Q: What does PBEsol give for CoMn<sub>2</sub>MoO<sub>6</sub> (space group R3)?
A: The formation enthalpy is -1.5 eV/atom.

Q: What does MN12-SX give for ZnWN2 (space group P63/mmc) (-2.25% biaxial strain in the (10-10) plane)?
A: The theoretical E<sub>g</sub>^dir is 2.515 eV.